Task: estimate the PET-MAD-S 1.6 (machine-learned potential) result for Ba2Lu2O5 in P4/mmm (at 20 GPa).
Answer: bulk elastic modulus 177 GPa

Q: What does PET-OMat-S (machine-learned potential) give for tetragonal Ag4SnTe4 in I-42m?
A: The bulk elastic modulus is 32 GPa.